Calculated properties

The reaction CoCp(CO)2 → Co(C5H5)(CO)* + CO* (dissociative adsorption) on bare Ru(0001) (1.01 nm² cell) was studied in RPBE//r²SCAN+rVV10 (remark: not checked against measurements), where its reaction energy (from the separated reactants to the product) equals -1.75 eV and its reaction energy (from the separated reactants to the product, at the best site found) equals -2.01 eV.
Within a collision-limit estimate on PBE0-D3(BJ), the gas-phase reaction [V(OH)4]2 → 2 V(OH)4 (remark: not checked against measurements; a ground state's spin is unsure) is found to have a log10 of an upper bound on the high-pressure rate constant in s⁻¹ (200 °C) of 10.8 and a log10 of an upper bound on the high-pressure rate constant in s⁻¹ (300 °C) of 12.5.